{"formula": "GaAs", "case": "Ga-on-As antisite defect next to a vacant As site, charge 0, spin 1/2, about C1 symmetry, nucleus: As with 4 Ga at 2.45 to 2.50 Å, 4.12 Å from the atom with the most spin", "xc": "DD-PBE0 on HSE06 geometries", "⁷⁵As NQCC [MHz]": 19.4, "N↑ − N↓ in the atom's Voronoi cell [electrons]": 0.061}